a mean-field microkinetic model on RPBE//rev-vdW-DF2 (worse than guessing on published processes) gives thermal ALD of Mo on Mo(110) from MoF5, then H2 (doses: 10 Pa for 2 s then 100 Pa for 10 s, with 5 s purges) (remark: this model missed its lab check; self-limited growth) a net Mo growth per cycle (300 °C) of 2.0 atoms/nm² and a net Mo growth per cycle (400 °C) of 0.94 atoms/nm².

a mean-field microkinetic model on RPBE//rev-vdW-DF2 (worse than guessing on published processes) gives thermal ABC-type ALD of Mo$_3$Si (A = MoOCl$_4$, B = SiH$_4$, C = H$_2$) on Si-terminated Mo$_3$Si(110) (doses: 10 Pa for 2 s then 100 Pa for 10 s then 100 Pa for 10 s, with 5 s purges) (remark: this model missed its lab check; some by-products' volatility is assumed; saturation is unsure, as dense layers rebuild the surface; etching; that may be false, as this functional puts deposition too far uphill; the amount may depend on the film's assumed reach; etching may be this functional's error) a net Mo growth per cycle (200 °C) of -5.2 atoms/nm², a net Si growth per cycle (200 °C) of -0.97 atoms/nm², a net Mo growth per cycle (300 °C) of -11 atoms/nm², a net Si growth per cycle (300 °C) of -3.8 atoms/nm², a net Mo growth per cycle (400 °C) of -11 atoms/nm² and a net Si growth per cycle (400 °C) of -3.8 atoms/nm².